Cs2PbHgO4 (C2, no. 5)
functional: HSE
calculated direct band gap: 2.76 eV
calculated electronic band gap Eg with SOC included: 2.60 eV
calculated direct band gap with SOC: 2.77 eV

Sr3FeNb2O9 (P-1, no. 2)
functional: HSE
calculated direct band gap: 1.76 eV

Ba2SiSe2S2 (P2_1/m, no. 11)
functional: HSE
calculated direct band gap: 3.42 eV
calculated electronic band gap Eg with SOC included: 3.37 eV

PuHfF7 (P2_1, no. 4)
functional: HSE
calculated direct band gap: 3.68 eV

Pb5MnS6 (C2/m, no. 12)
functional: HSE
calculated direct band gap: 1.53 eV
calculated electronic band gap Eg with SOC included: 1.00 eV

Li3Cr2PuSe6 (C2/m, no. 12)
functional: HSE
calculated direct band gap: 1.51 eV

BaBi2Al2O7 (R32, no. 155)
functional: HSE
calculated direct band gap: 4.70 eV
calculated electronic band gap Eg with SOC included: 4.45 eV
calculated direct band gap with SOC: 4.58 eV

Mg2CdZnSe4 (I-42m, no. 121)
functional: HSE
calculated direct band gap: 2.72 eV
calculated electronic band gap Eg with SOC included: 2.58 eV
calculated direct band gap with SOC: 2.58 eV